Computed values

S4Sc4Te (I4/m, #87) / DFT-r2SCAN / bulk modulus 79 GPa
InNaNb8 (P4/nmm, #129) / r²SCAN+rVV10 / bulk modulus 76 GPa
tin(II) telluride (P2_13, #198) / r²SCAN+rVV10 / bulk modulus 22 GPa [observed: SnTe (cubic, Fm-3m): bulk modulus = 44.7 GPa (single crystal, 150 K, from single-crystal elastic constants)]
MgSiTe3 (P-1, #2) / DFT-PBEsol / bulk modulus 32 GPa
LuMg2O6Sb (R-3, #148) / DFT-r2SCAN / bulk modulus 152 GPa
Sc2Si4Ti3 (Pnma, #62) / DFT-r2SCAN / bulk modulus 124 GPa
As4GeLiSi3 (P2/m, #10) / r²SCAN+rVV10 / bulk modulus 36 GPa
CuLiNiSb2Zn (I2_12_12_1, #24) / r²SCAN+rVV10 / bulk modulus 88 GPa
Lu2Sc3O7 (C2/m) / DFT-PBEsol / bulk modulus 189 GPa
As2SSe2 (C2/m, #12) / r²SCAN+rVV10 / bulk modulus 25 GPa
Fe3MnN5 (P3m1, #156) / DFT-r2SCAN / bulk modulus 88 GPa
As5BiO30Ta6 (P1, #1) / r²SCAN+rVV10 / bulk modulus 84 GPa
AgLaO2 (R-3m, #166) / DFT-r2SCAN / bulk modulus 99 GPa
AsCuGeTe (P-3m1, #164) / r²SCAN+rVV10 / bulk modulus 45 GPa
tetragonal dimolybdenum nitride / DFT-r2SCAN / bulk modulus 320 GPa [observed: Mo2N (phase not stated): bulk modulus = 301 GPa]
Al7Cu4GaNi4 (P4/mmm, #123) / DFT-r2SCAN / bulk modulus 153 GPa
Na2S12Zn11 (P-4m2, #115) / r²SCAN+rVV10 / bulk modulus 74 GPa
GeTa4O12 (I-4) / DFT-r2SCAN / bulk modulus 152 GPa
Ni5Fe4S4 (I4/m) / DFT-r2SCAN / bulk modulus 91 GPa
LaS2Sc (R-3m, #166) / DFT-r2SCAN / bulk modulus 93 GPa
bismuth scandate (Pnma, #62) / DFT-r2SCAN / bulk modulus 104 GPa
TlIn2F7 (C2/m) / r²SCAN+rVV10 / bulk modulus 54 GPa
MnFeSnSb2(PO4)6 (R3) / r²SCAN+U / bulk modulus 67 GPa
H7P2Si2 (P-1, #2) / DFT-r2SCAN / bulk modulus 3 GPa
L10 AgPd / DFT-r2SCAN / bulk modulus 140 GPa
CsLi11Nb12O24 (P-3) / DFT-r2SCAN / bulk modulus 122 GPa
Nowotny phase CMo5Si3 / DFT-r2SCAN / bulk modulus 252 GPa
In5LiSe8 (F-43m, #216) / r²SCAN+rVV10 / bulk modulus 55 GPa
zinc molybdate (P2/c, #13) / DFT-r2SCAN / bulk modulus 148 GPa
Ba25O32Ra7 (P-6m2, #187) / DFT-r2SCAN / bulk modulus 73 GPa
Hf3MnSe7 (R-3, #148) / r²SCAN+rVV10 / bulk modulus 44 GPa
Na2BiSbO6 (R3) / DFT-r2SCAN / bulk modulus 75 GPa